DFT results

Formula  Space group  Case  Functional  Sn isomer shift relative to CaSnO3 or SnO2 [mm/s]  Sn quadrupole splitting [mm/s]  Main component Vzz of the EFG tensor at Sn [×10²¹ V/m²]  tin electric field gradient (EFG) asymmetry parameter
V4InSnC2  P-6m2, #187  119Sn Mössbauer resonance  r2SCAN  1.93  2.19  -26.4  0.02
LaSnGe  Cmcm, #63  119Sn Mössbauer resonance  r2SCAN  2.40  0.81  -9.78  0.10